Calculated properties

rev-vdW-DF2 run on MoO2(acac)2 adsorbed on Mo(110) precovered with 14.3 Al per nm², 1.75 nm² cell, acac: acetylacetonate (remark: this method missed its lab check on clean surfaces; an adsorbed state may be short-lived) finished: shift in adsorption energy vs. the clean surface (positive if weaker) = 0.91 eV
optB88-vdW//rev-vdW-DF2 run on WOCl4(ads) on Si-terminated t-WSi2(112) (Cl precoverage = 6.4 nm⁻²), surface cell area 1.24 nm² (remark: the same calculation in rev-vdW-DF2 missed its lab check on clean surfaces; the surface itself rearranges; an adsorbed state may be short-lived; the layer has a lower arrangement that the search missed; may include a further rebuilding of the surface; the clean surface was searched harder than the layer; it binds differently on the clean surface) finished: shift in adsorption energy vs. the clean surface (positive if weaker) = 1.71 eV